{"formula": "(001)-oriented orthorhombic PdCoFe2 surface", "sg": "No. 63", "case": "4.0 Å thick film", "xc": "PBEsol", "mean nearest-neighbour distance [Å]": 2.383, "geometric slab thickness excluding atomic radii [Å]": 2.097, "smallest interatomic separation [Å]": 2.332}
{"formula": "(100)-oriented monoclinic ordered Hf0.5Ti0.5Ge0.5Si1.5 surface", "sg": "No. 5", "case": "4.3 Å thick film", "xc": "PBEsol", "mean nearest-neighbour distance [Å]": 2.516, "geometric slab thickness excluding atomic radii [Å]": 2.858, "smallest interatomic separation [Å]": 2.458}
{"formula": "(11-20)-oriented trigonal GeC5 surface", "sg": "No. 156", "case": "6.9 Å thick film", "xc": "r2SCAN", "mean nearest-neighbour distance [Å]": 1.555, "geometric slab thickness excluding atomic radii [Å]": 6.715, "smallest interatomic separation [Å]": 1.374}
{"formula": "(010)-oriented Sr2PbO4-type cadmium stannate surface", "case": "15.2 Å thick film", "xc": "PBE", "mean nearest-neighbour distance [Å]": 2.128, "geometric slab thickness excluding atomic radii [Å]": 13.81, "smallest interatomic separation [Å]": 2.062}
{"formula": "iron diantimonide (FeSb2)", "case": "thin film exposing the (010) face, ≈13 Å thick, Sb → As substitution at the outermost Sb sites", "xc": "PBE", "mean nearest-neighbour distance [Å]": 2.469, "height difference Δz between the highest and lowest atoms [Å]": 10.91, "d_NN between a substituted site and the rest of the film [Å]": 2.307}
{"formula": "(010)-oriented orthorhombic NiFe2 surface", "sg": "No. 71", "case": "5.1 Å thick film", "xc": "PBEsol", "mean nearest-neighbour distance [Å]": 2.443, "geometric slab thickness excluding atomic radii [Å]": 3.375, "smallest interatomic separation [Å]": 2.426}
{"formula": "(11-20)-oriented hexagonal RuMo surface", "sg": "No. 187", "case": "8.2 Å thick film", "xc": "PBEsol", "mean nearest-neighbour distance [Å]": 2.567, "geometric slab thickness excluding atomic radii [Å]": 6.583, "smallest interatomic separation [Å]": 2.531}
{"formula": "SnHf3S4Se4", "case": "two-dimensional crystal", "xc": "PBEsol", "mean nearest-neighbour distance [Å]": 2.584, "height difference Δz between the highest and lowest atoms [Å]": 3.252, "a [Å]": 7.331, "unit-cell parameter b [Å]": 12.80, "mean Hf–neighbor distance (6 nearest neighbors) [Å]": 2.597, "mean Sn–neighbor distance (6 nearest neighbors) [Å]": 2.662}
{"formula": "rhombohedral TiPbCl6", "sg": "No. 146", "case": "two-dimensional crystal, layer count 1", "xc": "PBE+D3(BJ)", "mean nearest-neighbour distance [Å]": 2.420, "height difference Δz between the highest and lowest atoms [Å]": 2.773, "a [Å]": 6.764}
{"formula": "(001)-oriented rock-salt titanium nitride surface", "case": "18.9 Å thick film", "xc": "PBEsol", "mean nearest-neighbour distance [Å]": 2.066, "geometric slab thickness excluding atomic radii [Å]": 16.92, "smallest interatomic separation [Å]": 1.968}
{"formula": "(100)-oriented tetragonal Al4CuRu surface", "sg": "No. 97", "case": "8.9 Å thick film", "xc": "r2SCAN", "mean nearest-neighbour distance [Å]": 2.507, "geometric slab thickness excluding atomic radii [Å]": 7.226, "smallest interatomic separation [Å]": 2.472}
{"formula": "cubic aluminum antimonide (AlSb)", "sg": "No. 216", "case": "(110) surface, 4.4 Å thick film", "xc": "PBE", "mean nearest-neighbour distance [Å]": 2.636, "geometric slab thickness excluding atomic radii [Å]": 2.759, "smallest interatomic separation [Å]": 2.636}